Simulation summary

Q: What does LAK on r2SCAN geometries give for Ge-doped AlSb (F-43m, 2.7×10²⁰ cm⁻³, 1.56% of Sb sites substituted) (without spin-orbit coupling, r2SCAN+rVV10 cell size and shape kept as before doping, periodically spaced neutral dopants) (remark: not checked against measurements)?
A: The rms hole–defect scattering matrix element of the dopant multiplied by supercell volume Ω, for q = 0.44 Å⁻¹ at 0.16 eV from the valence band maximum is 40 eV Å³.

Q: What does r2SCAN on HSE06 geometries give for a Zr substitutional on Al complexed with a F substitutional on O ($\mathrm{Zr_{Al}}$–$\mathrm{F_{O}}$) in sapphire (Al$_{2}$O$_{3}$) (charge +1, spin 1/2, about C1 symmetry, nucleus: O with 3 Al at 1.83 to 1.99 Å and 1 Zr at 2.16 Å, 2.16 Å from the atom with the most spin) (remark: in a test radical the isotropic part was over 25% off the all-electron value)?
A: The isotropic part of the ¹⁷O hyperfine tensor is -9.09 MHz and the anisotropic part b of the ¹⁷O hyperfine interaction (A∥ = a$_{iso}$ + 2b) is -5.40 MHz.

Task: estimate the r2SCAN ΔSCF on r2SCAN+rVV10 geometries result for a C atom (bonded to 3 H and C; one of 2 alike) of intact adsorbed iPrOH on clean Cu(100) (adsorbate coverage of 0.99 per nm²) (remark: the hole is probably overscreened in this small cell).
Answer: E$_{B}$(C 1s) (E$_{F}$ = 0, calibrated to one experimental line) 285.66 eV

Task: estimate the r²SCAN result for a Re substitutional on Si ($\mathrm{Re_{Si}}$) in orthorhombic TiSi (Pnma, no. 62) (chemical potentials bounded by the elemental phases or spontaneous vacancy formation, competing compounds not considered) (remark: not checked against measurements).
Answer: dissolution energy of Re from bulk Re (Ti-rich) 0.80 eV and dissolution energy of Re from bulk Re (Si-rich) 2.41 eV

Q: What does r2SCAN+rVV10 give for the etch step (*O)SiF3 + Cl(g) → *O• + SiClF3(g) (Cl• breaking the last Si-O back bond, from the Si side; once the site has reacted with 1 HF) on non-crystalline SiO$_{2}$ with 4.1 F atoms per square nanometre (bonded neighbors of one Si in the initial state: F (1.56 Å), F (1.56 Å), F (1.57 Å), O (1.60 Å), lateral cell area 1.45 nm²) (remark: one patch of a glass that a learned potential made; one site of one small amorphous model; the surface is metastable, as it has a lower form)?
A: The r(Si-Cl) at the TS, bond formed is 2.07 Å, the r(Si-O) at the TS, bond broken is 2.27 Å and the lower bound on the imaginary-mode wavenumber of the transition state is 97 cm^-1.

Task: estimate the r2SCAN+rVV10 result for rutile TiO$_{2}$ with 1 Zn substituting for Ti and 1 Zn interstitial per 16 formula units (most stable ordering identified (Cm), optimized at zero stress, undistorted rutile axes labeled so that a ≤ b) (remark: not checked against measurements; the rutile cell can't hold a distortion that may lower it; undoped rutile TiO2 comes out much too soft; includes local shifts around the defects).
Answer: polar displacement parallel to a averaged over titanium sites 0.040 Å, average polar displacement of Ti along b 0.011 Å, mean Ti polar displacement along the c axis 0.000 Å and ionic polarisation using formal charges 4.0 μC/cm2

Task: estimate the r2SCAN molecular dynamics result for the recoil ejection of F from the surface of initially clean Ru(0001) with 1.3 F atoms added per nm² (4.323 eV F recoil perpendicular to and away from the surface, outermost site, 3 F–Ru surface bonds, cell area 0.76 nm², 0 K, one run) (remark: the fragment may still share charge with the slab where its flight was stopped).
Answer: normal translational energy E$_{n}$ of F at time 8.32 fs 3.54 eV, normal translational energy E$_{n}$ of F at time 18.07 fs 2.39 eV, normal translational energy E$_{n}$ of F at time 27.94 fs 1.64 eV, normal translational energy E$_{n}$ of F at time 42.37 fs 1.14 eV and normal translational energy E$_{n}$ of F at time 58.95 fs 0.96 eV

Task: estimate the r²SCAN result for substitutional beryllium on an ruthenium site in a-Ru$_{70}$Ta$_{30}$ (averaged over the different sites) (remark: this method missed its lab check; a learned potential made the glass; some hops differ from the host atom's; sites were chosen for an easy hop of the host's atom).
Answer: vacancy-hop activation energy relative to Ru self-diffusion (migration barrier difference minus binding energy) -0.08 eV

Q: What does HSE06-D3(BJ)//r2SCAN+rVV10 give for the reaction Si-H* + InMe3 → Si-InMe2* + CH4 (ligand exchange on a hydrogen-ended surface) on H-terminated 4H-SiC(0001) with one H per surface Si (calculated in a cell of 0.98 square nanometers) (remark: on the hexagonally stacked one of this polytype's two terraces)?
A: The computed band gap of the thin slab before the reaction step (surface states included) is 3.44 eV, the slab HOMO energy vs. vacuum before reaction is -6.51 eV, the lowest unoccupied eigenvalue of the slab prior to the step (E$_{vac}$ = 0) is -3.07 eV, the computed thin-slab band gap including surface states at the transition state is 2.79 eV, the computed HOMO–LUMO gap of the thin slab after reaction (including surface states, any gaseous by-product removed) is 3.36 eV and the E$_{HOMO}$ (slab, vs. vacuum, after reaction, any gas product removed) is -6.34 eV.

Task: estimate the r2SCAN molecular dynamics result for one impact of a neutral 5 eV H atom on Si$_{3}$N$_{4}$ (amorphous, with F and NH, rearranged) (vertical incidence, aimed 0.1 Å from the highest Si, line passing 0.69 Å from an F at z = +0.6 Å and 0.10 Å from an Si at z = −0.8 Å (z up from the top), slab 0 K, at the projectile's peak force) (remark: the total energy wasn't well conserved; one trajectory, not a mean; a learned potential made the glass).
Answer: E$_{kin}$ of the projectile 0.51 eV

Task: estimate the rev-vdW-DF2 result for decomposition of SiH$_{2}$I$_{2}$* to SiHI$_{2}$* + H* on Ru/Si-terminated RuSi(110) in the CsCl structure type, preloaded with 7.2 Cl/nm² (0.97 nm² of surface per periodic cell) (remark: this method missed its lab check on clean surfaces' barriers; the layer rearranges into a higher form than its reference, and a lower one may exist; an adsorbed state may be short-lived; the surface itself rearranges).
Answer: activation barrier relative to the adsorbed reactant 0.87 eV

Q: What does HSE06 on r2SCAN geometries give for an In atom (bonded to 6 O; 3.83 Å from the defect) at interstitial H (charge -1; as H on metal; nearest metals Ga at 1.5 Å, In at 2.3 Å, Ga at 3.4 Å, Ga at 3.7 Å and Zn at 3.8 Å) in a-InGaZnO (In:Ga:Zn = 3:2:1) (remark: such values missed their lab check, which had only other elements; a learned potential made the glass; usually not the lowest form at this charge; includes a lasting rearrangement of the glass)?
A: The QCC C_Q for In-115 is 417 MHz.

Task: estimate the r2SCAN ΔSCF result for an O atom (neighbours In at 2.10 Å (which has 5 O), In at 2.11 Å (6 O), In at 2.14 Å (5 O), In at 2.34 Å (6 O); 2.11 Å from the defect) at an O vacancy (charge +2; the missing O was bonded to 4 In; nearest metals In at 2.1 Å, In at 2.4 Å, In at 2.6 Å, In at 3.1 Å and In at 3.1 Å) in amorphous In-Zn-O with In:Zn = 5:1 (remark: not checked against measurements; a learned potential made the glass; without the cell's charged background, about 0.2 eV higher per unit of positive charge).
Answer: oxygen 1s core-level binding energy minus its mean value in the film without defects 0.72 eV

Q: What does r2SCAN+rVV10 give for an S vacancy with added H near the interface of amorphous SiO$_{2}$ on monolayer MoS$_{2}$ (within 1L MoS$_{2}$, 1.5 Å away from interface no. 1) (remark: one site in one model; not checked against measurements)?
A: The binding energy (positive if bound) relative to interstitial H 0.4 Å into the monolayer MoS2 (Fermi level at the VBM of monolayer MoS2) is 0.86 eV and the binding energy (positive if bound) relative to interstitial H 0.4 Å into the monolayer MoS2 (Fermi level at mid-gap of monolayer MoS2) is 1.25 eV.

Q: What does HSE give for a Si atom (bonded to 3 Si at 2.35 to 2.48 Å; 2.1 Å from the defect's centre; 2.4 Å into the Si from the interface) at a Si vacancy (charge 0; 3.4 Å into the Si from the interface) in a stack of pseudomorphic Si0.5Ge0.5 on Si(001) (remark: one small model of the interface)?
A: The ground-state IAO charge of Si is -0.02 e.

Task: estimate the r²SCAN result for the substitutional-interstitial Mn-O pair (Mn on the Co site) in cubic Co (Fm$\bar{3}$m, no. 225) (cell with 108 lattice sites, defect–defect distance 1.84 Å, 3 bridging host atoms, O 3-fold coordinated to Co).
Answer: local magnetic moment on Mn 3.26 μ_B and local magnetic moment on O 0.08 μ_B

Q: What does BEEF-vdW on rev-vdW-DF2 geometries give for an ordered monolayer of the thiol C6H6S (R-SH → RS* + H*, R = phenyl, H* on a surface anion) on bare MgO(100) (3.79 molecules per nm², 2 per cell) (remark: this kind of calculation missed its lab check; such changes were mostly too negative; protons moved, so the layer isn't quite the equation's product)?
A: The ΔΦ (vacuum level shift, no band bending) is 0.84 eV.

Q: What does r²SCAN give for the polar Pca2₁ phase of HfO$_{2}$ with 6.25 cat.% Lu and compensating vacancies on 1.56% of O sites ((111) film, +2% biaxial strain, one Hf$_{30}$Lu$_{2}$O$_{63}$ SQS, lowest-barrier unconstrained switching path found, 32 f.u.) (remark: not checked against measurements; the path passes a structure below both polar states)?
A: The energy barrier for polarization reversal is 26.7 meV per formula unit.

Task: estimate the PBEsol ΔSCF on HSE06 geometries result for an O atom (bonded to 3 Al at 1.76 to 1.86 Å; 3.3 Å from the defect's centre; 1.7 Å into the amorphous Al2O3 from the interface) at a Ga dangling bond (backed by three As) with added F (charge 0; 0.6 Å into the In0.5Ga0.5As from the interface) in a stack of Al$_{2}$O$_{3}$-on-In$_{0.5}$Ga$_{0.5}$As heterostructure with (110) substrate orientation (remark: atoms' shifts narrowly missed their lab check; one small model of the interface; the alloy is an ordered stand-in).
Answer: ΔE$_{B}$(O 1s) relative to the same atom in the defect-free system -0.36 eV, O 1s initial-state shift referenced to the same atom without the defect -0.55 eV and O 1s ΔBE, final-state part (with defect minus without, same atom) 0.19 eV

Q: What does r2SCAN ΔSCF give for a Ga substitutional on Zr complexed with a Cl substitutional on O ($\mathrm{Ga_{Zr}}$–$\mathrm{Cl_{O}}$) in monoclinic ZrO$_{2}$ (charge 0, on the O site with 3 Zr at 2.05 to 2.16 Å, atom: Zr with 6 O at 2.06 to 2.23 Å and 1 Cl at 2.49 Å, 2.5 Å from the defect) (remark: such values missed their lab check, which had only other elements)?
A: The Zr 3d core-level binding energy shift from the defect-free crystal is 0.04 eV, the initial-state term of ΔE$_{B}$(Zr 3d) (defective minus perfect crystal) is 0.09 eV and the final-state term of the Zr 3d CLS (referenced to the defect-free bulk) is -0.05 eV.

Task: estimate the r2SCAN+rVV10 result for SiMe4 adsorbed on bare Al(111) (molecularly adsorbed at 0.91 per nm²) (remark: some Bader basins are ill defined).
Answer: net QTAIM charge of the adsorbate -0.06 e

Q: What does HSE06 on r2SCAN geometries give for an O atom (neighbours Ga at 1.86 Å (which has 4 O), Ga at 1.87 Å (4 O), Ga at 1.92 Å (4 O); 3.98 Å from the defect) at an O vacancy holding one H (charge +1; as H on metal; the missing O was bonded to 2 Ga and 1 Zn; nearest metals Ga at 1.7 Å, Zn at 2.0 Å, Ga at 2.5 Å, Zn at 2.9 Å and Ga at 3.1 Å) in amorphous Ga-Zn-O with Ga:Zn = 2:1 (remark: such values missed their lab check; a learned potential made the glass; includes a lasting rearrangement of the glass)?
A: The ¹⁷O NMR quadrupolar coupling parameter C_Q is 5.74 MHz and the quadrupole asymmetry parameter η is 0.35.

Task: estimate the r2SCAN on r2SCAN+rVV10 geometries result for a surface Rh atom (bonded to 9 Rh, and to Co of the adsorbate; level with the adsorbate-free surface's top heavy atom) beside intact adsorbed CoCp2 on clean Rh(111) (adsorbate coverage of 1.01 per nm²) (remark: partly dissociated, with a bond stretched by over 18%; includes a rearrangement of the slab).
Answer: net Bader charge of the rhodium atom in the ground state -0.13 e, Bader charge of Rh with the core hole (hole charge included) -0.24 e, Rh local magnetic moment (spin part, ground state) -0.11 μ_B and m$_{spin}$ at the Rh site (core hole present) -0.04 μ_B

Q: What does HSE give for an Y substitutional on Hf ($\mathrm{Y_{Hf}}$) in tetragonal HfO$_{2}$ (P4$_{2}$/nmc, no. 137) (remark: the host's gap may be too narrow; set by a bond between the host's own atoms, which hardly bind the guest; not checked against measurements)?
A: The (+1/-1) CTL above the VBM is 1.47 eV and the (+1/-1) CTL below the CBM is 4.87 eV.

Q: What does HSE06 ΔSCF give for a Ga atom (bonded to 1 O at 1.84 Å, 2 N at 2.00 to 2.03 Å and 1 Ga at 2.61 Å; 1.8 Å from the defect's centre; 0.8 Å into the GaN from the interface) at an N vacancy (charge -1; 0.6 Å into the GaN from the interface) in a stack of SiO2 on GaN(1-100) (remark: atoms' shifts narrowly missed their lab check; one small model of the interface)?
A: The ΔE$_{B}$(Ga 2p) relative to the same atom in the defect-free system is -1.17 eV.

Q: What does RPBE on rescaled r2SCAN geometries give for a free-standing (10$\bar{1}$0) nanofilm (thickness 0.48 nm) of hexagonal Re (P6$_{3}$/mmc, no. 194) (4-atomic-layer slab, Re-terminated on both sides with an unrelaxed first interlayer spacing of 0.80 Å) (remark: not checked against measurements)?
A: The energy per atom relative to the bulk crystal at 0 K is 1.049 eV/atom and the energy relative to bulk, normalised to the nominal surface area (T = 0 K) is 2.68 J/m2.

Q: What does HSE give for an O vacancy with one H 2.2 Å away (charge 0; as H on metal; the missing O was bonded to 4 Zn; the metals nearest to the vacant site are Zn at 1.5 Å, Zn at 2.3 Å, Zn at 2.9 Å, Zn at 3.1 Å and Zn at 3.2 Å) in a-InGaZnO (In:Ga:Zn = 1:1:4) (remark: not checked against measurements; a learned potential made the glass; it may ionize in a larger cell)?
A: The energy above the average of the two neighbouring charge states (positive values indicate a form that is never stable) is 0.71 eV.

Q: What does r2SCAN+rVV10 give for a free-standing α-PbO$_{2}$-type (Pbcn) GeO$_{2}$(110) slab with 4 cation layers (Miller indices referred to a 4.3 × 5.3 × 4.8 Å cell, 2 H$_{2}$O adsorbed per 33 Å² surface cell on each side) (remark: not checked against measurements; sensitive to the arrangement of H)?
A: The magnitude of the vacuum potential step across the slab is 0.00 eV and the ionisation potential shift relative to the clean slab (measured from the bulk valence band maximum, averaged over the two faces) is -0.53 eV.

Q: What does RPBE give for orthorhombic NiAl$_{3}$ (Pnma, no. 62) (cementite-type, c < a < b, (110) plane sheared toward [001], other stresses relaxed)?
A: The Cauchy shear stress at 1.4% shear strain is 1.00 GPa, the Cauchy shear stress at 3.5% shear strain is 2.45 GPa, the Cauchy shear stress at 7% shear strain is 4.56 GPa, the Cauchy shear stress at 8.8% shear strain is 5.40 GPa, the Cauchy shear stress at 10.5% shear strain is 6.13 GPa and the Cauchy shear stress at 12.2% shear strain is 6.71 GPa.

Q: What does r2SCAN+rVV10 give for NO-substituted 1T-SnS$_{2}$ single layer, NO on the S sublattice, free-standing (remark: the same atoms are lower as another defect; such values missed their lab check)?
A: The (+1/0) CTL above the VBM is 0.20 eV, the donor ionization energy (+1/0) is 1.75 eV and the ε(+1/0) vs. vacuum is -6.91 eV.

Q: What does rev-vdW-DF2 give for atomic carbon adsorbed on the Si–Ti-terminated (0001) surface of Ti$_{5}$Si$_{3}$ (C at 2.1 at./nm², strongest binding site)?
A: The height of the carbon atom over the uppermost atoms of the pristine surface is -0.18 Å, the C–Si nearest-neighbour distance is 1.92 Å, the C–Ti nearest-neighbour distance is 1.95 Å and the net charge on carbon (Bader partitioning) is -1.91 e.

Task: estimate the HISS + one-dimensional multiphonon theory with HSE06 coupling result for a Zn vacancy complexed with a Ga substitutional on Zn ($\mathrm{V_{Zn}}$–$\mathrm{Ga_{Zn}}$) in wurtzite ZnO (P6$_{3}$mc, no. 186) (spin state with total moment 1 μB for defect charge 0 and 0 μB for defect charge -1) (remark: from an extrapolated curve; near or past the s-wave limit, so it only shows fast capture; depends on where the coupling is taken; such values missed their lab check badly, and real capture can be far faster).
Answer: hole capture cross section by direct multiphonon emission at 300 K for the defect in charge state -1 2.9e-13 cm²